{"formula": "V5Al3N", "sg": "P63/mcm", "xc": "r2SCAN meta-GGA", "formation energy [eV per atom]": -0.5}
{"formula": "LuRh2Ge2", "sg": "I4/mmm", "xc": "r2SCAN meta-GGA", "formation energy [eV per atom]": -0.9}
{"formula": "LaAlSi", "sg": "P-6m2", "xc": "r2SCAN meta-GGA", "formation energy [eV per atom]": -0.7}
{"formula": "NaSbTe2", "sg": "Cc", "xc": "r2SCAN meta-GGA", "formation energy [eV per atom]": -0.5}
{"formula": "LiCo2Ge", "sg": "Fm-3m", "xc": "r2SCAN meta-GGA", "formation energy [eV per atom]": -0.1}
{"formula": "NaSrFeIrO6", "sg": "R3", "xc": "r2SCAN+U", "formation energy [eV per atom]": -1.8}
{"formula": "strontium magnesium pyrophosphate", "sg": "P2_1/c", "xc": "r2SCAN meta-GGA", "formation energy [eV per atom]": -2.9}
{"formula": "Li5CuSe3", "sg": "Imm2", "xc": "r2SCAN meta-GGA", "formation energy [eV per atom]": -1.2}
{"formula": "CuCoMnO4", "sg": "Imma", "xc": "r2SCAN meta-GGA", "formation energy [eV per atom]": -1.5}
{"formula": "Ba5Sb3", "sg": "P4/mmm", "case": "no spin", "xc": "r2SCAN meta-GGA", "formation energy [eV per atom]": -1.1}
{"formula": "calcium indium sulfide", "sg": "R-3m", "xc": "r2SCAN+rVV10", "formation energy [eV per atom]": -1.2}
{"formula": "K2(AsF6)F", "sg": "C2/m", "xc": "r2SCAN meta-GGA", "formation energy [eV per atom]": -2.7}